Simulation summary

Q: What does r²SCAN+rVV10 give for a C atom (bonded to O and 2 C, and to Ir of the surface; C-O 1.41 Å, C-C 1.44 to 1.50 Å, C-surface Ir 2.17 Å) of intact adsorbed acetylacetone (enol) on bare Ir(111) (coverage 0.98 per nm²)?
A: The height relative to the topmost heavy atom of the surface before adsorption is 2.2 Å.

Q: What does r²SCAN ΔSCF on r²SCAN+rVV10 geometries give for a surface Ru atom (bonded to 6 Al and 4 Ru, and to Cl of the adsorbate; 0.1 Å above the adsorbate-free surface's top heavy atom; one of 3 alike) beside reacted GeCl4 (split into ClGe (on Ru) and 3 × Cl (on Al and Ru)) on clean (110) surface of RuAl (adsorbate coverage of 1.00 per nm²) (remark: its lab check passed, but had no case like this; other products may be lower)?
A: The Ru 3d5/2 CLS relative to the substrate component is 0.03 eV, the Ru 3d5/2 initial-state shift vs. the substrate line is 0.17 eV and the final-state (screening) contribution to the Ru 3d5/2 binding energy shift from the substrate line is -0.14 eV.